Simulation summary

With r²SCAN+rVV10, we obtain for the (100) surface of In7GaSb8 (space group P-4m2) a depth of the conduction band minimum below the vacuum level in semilocal DFT of 4.28 eV and an ionisation potential from a semi-local functional of 4.62 eV.
Calculations on AsLaNi2O6 (space group P1, triclinic) with r²SCAN+U+rVV10 yield a ΔHf of -1.92 eV per atom.
With r²SCANh, we obtain for HfO4Zn2 (space group C2/m, monoclinic) a calculated minimum direct band gap of 4.25 eV, a calculated density of 6.99 g/cm^3 and an energy above the lowest-energy combination of other phases of 67 meV atom⁻¹.
Calculations on Ga2GeKPd (space group C222_1, orthorhombic) (face: (0 1 0)) with r²SCAN+rVV10, with faces that a learned potential relaxed and DFT didn't yield an energy of formation of a 5 nm nanocrystal based on surface slabs optimised with an ML potential instead of DFT of -0.155 eV per atom.
Calculations on Bi2CoTi4 (space group I4/mcm, tetragonal) with r²SCAN (remark: the magnetic order is undecided) yield a max. atomic moment of 0.40 μ_B, a net magnetization of 0.00 T, an abs(P(EF)) of 0.00 % and an energy gain of the FM state over the most stable alternative spin configuration of -4 meV per magnetic atom.
Calculations on Sr3PtSb2 (space group Pnma) with r²SCAN+rVV10 yield a calculated Eg of 0.09 eV.
With r²SCAN+U, we obtain for Ca3MnO32P8V4 (space group C2/m, monoclinic) (remark: the magnetic order is undecided) a max. atomic moment of 4.31 μ_B, a net magnetization of 0.00 T and an energy gain of the FM state over the most stable alternative spin configuration of -1 meV per magnetic atom.
Calculations on AlMgSc3 (space group Cmcm, orthorhombic) with r²SCAN yield a volume of 21.8 Å^3/atom.
With r²SCAN, we obtain for Bi3Li3Mg5Pb (space group R3m, rhombohedral) a ΔHf of -0.43 eV per atom.
With r²SCAN+U, we obtain for CoFe4O8Zn (space group F-43m, cubic) a ΔHf of -1.65 eV per atom.
Calculations on BaNb2O11P2 (space group R-3m, rhombohedral) with r²SCAN yield a calculated density of 3.95 g/cm^3, an energy above the lowest-energy combination of other phases of 4 meV atom⁻¹ and an E_coh of 6.16 eV per atom.
Calculations on a (010) slab of Br3CaK (space group Pnma, orthorhombic) with r²SCAN+rVV10 yield a specific surface energy of 0.31 J/m^2.